{"compound": "non-crystalline TiO2 with 4.1 surface OH groups per square nanometer", "system": "reaction C4H9S* + H2 → BuSH + H* at a full inhibitor layer of butanethiol (bound by BuSH + OH* → C4H9S* + H2O; 2.7 per nm²), in-plane cell area 1.46 nm²", "method": "r²SCAN+rVV10", "remark": "one patch of a glass that a learned potential made", "d_TS(H–S) of the bond formed in the reaction [angstrom]": 1.46, "d_TS(H–Ti) of the bond formed in the reaction [angstrom]": 1.79, "H-H distance at the transition state, for a bond that the reaction breaks [angstrom]": 1.27, "d_TS(S–Ti) of the bond cleaved in the reaction [angstrom]": 2.71, "lower bound on ν_imag of the transition state [cm-1]": 118, "zero-point energy correction to the transition-state energy relative to the separated reactants [eV]": 0.09}